## InGaZnO$_4$ (amorphous, low density, 4.75 g/cm³), O atom (bonded to 2 In and 1 Ga; 3.94 Å from the defect) at an O vacancy (charge 0; the missing O was bonded to 2 In and 1 Zn; nearest metals Zn at 1.6 Å, In at 1.9 Å, In at 2.5 Å, Ga at 3.0 Å and Ga at 3.5 Å)
r2SCAN meta-GGA results
remark: not checked against measurements; a learned potential made the glass; with the core hole its sign may differ
initial-state contribution to the O 1s binding energy shift from the average over O atoms in the defect-free film: 0.10 eV
O 1s binding energy shift without final-state effects, relative to the same atom in the absence of the defect: 0.08 eV